Calculated properties

## SrCu<sub>2</sub>P<sub>2</sub> [I4/mmm, No. 139]
r2SCAN results
formation energy: -0.64 eV/atom

## elpasolite Cs₂NaBiBr₆
HSE06 results
computed least direct gap: 4.10 eV

## GaAlTe<sub>4</sub> [Cm, No. 8]
HSE06+D3 results
computed least direct gap: 0.15 eV
density: 5.69 g/cm³

## K2CdSn4 [Imm2]
HSE06 results
computed least direct gap: 1.03 eV

## AgHgAuS<sub>2</sub> [C2/c, No. 15]
r2SCAN results
density: 7.89 g/cm³
energy above competing phases: -8 meV/atom
cohesive energy: 2.72 eV/atom

## Y<sub>3</sub>Rh<sub>2</sub>Ge<sub>3</sub> [Cmcm, No. 63]
PBEsol results
spin polarisation of the current, negative for the minority spin: 0.0 %

## Sr<sub>3</sub>CaH<sub>4</sub>Br<sub>4</sub> [P4mm, No. 99]
HSE06+D3 results
formation energy: -1.60 eV/atom

## RaPd<sub>2</sub>As<sub>2</sub> [P4/mmm, No. 123]
PBEsol with the coupling to phonons results
Sommerfeld coefficient γ: 4.44 mJ/(mol K²)

## LiRuCuSi [P4/nmm, No. 129]
PBEsol results
volume: 11.8 Å³/atom

## RaBaPt [R3m, No. 160]
r2SCAN with the coupling to phonons results
Sommerfeld coefficient γ in r2SCAN: 3.51 mJ/(mol K²)

## YZn<sub>2</sub>Ga<sub>6</sub>P<sub>8</sub> [R-3m, No. 166]
r2SCAN results
density: 4.28 g/cm³
energy above competing phases: 41 meV/atom
states at Fermi level: 0.14 per eV per atom

## orthorhombic PdSn
r2SCAN+rVV10 results
net magnetic moment: 0.00 μB/atom

## tetragonal molybdenum disilicide
r2SCAN, for the best-conducting or the mean polarisation results
photon energy at which transitions between bands give an ε2 of 1 for the best-conducting or the mean polarisation: 0.78 eV

## BiGaO<sub>3</sub> [Cm, No. 8]
r2SCAN results
computed least direct gap: 3.44 eV

## CaAl<sub>2</sub> [Imma, No. 74]
r2SCAN results
density: 2.30 g/cm³
energy above competing phases: 33 meV/atom
cohesive energy: 3.42 eV/atom
states at Fermi level: 0.31 per eV per atom
experimental value: CaAl2 (Fd-3m): density = 2.405 g/cm³ (X-ray density)

## KMnBi [P4/nmm]
r2SCAN+rVV10 results
net magnetic moment: 0.00 μB/atom